First-principles data

transition-state theory on r2SCAN+rVV10 gives (cyclopentadienyl)tris(dimethylamido)hafnium adsorbed on a full inhibitor layer of 1-octanethiol (bound by OctSH + OH* → C8H17S* + H2O; 4.2 per nm²) on amorphous HfO2 with 6.7 OH per 100 Å² of surface (at a gas pressure of 10 Pa, in a 1.19 nm² simulation cell) (remark: not checked against measurements; one patch of a glass that a learned potential made; with estimated vibrations) a log10(equilibrium coverage) of the molecularly adsorbed species at 250 °C, as a fraction of sites and with reactions neglected of -9.3.

transition-state theory on rev-vdW-DF2//r2SCAN+rVV10 gives Mo(CO)6 adsorbed on a full inhibitor layer of butylamine (bound by BuNH2 → C4H10N* + ½ H2; 5.6 per nm²) on clean TiN(100) surface (at a gas pressure of 10 Pa, in a 1.78 nm² simulation cell) (remark: not checked against measurements; its electronic state is in doubt; with estimated vibrations) a log10(equilibrium coverage) of the molecularly adsorbed species at 250 °C, as a fraction of sites and with reactions neglected of -10.9.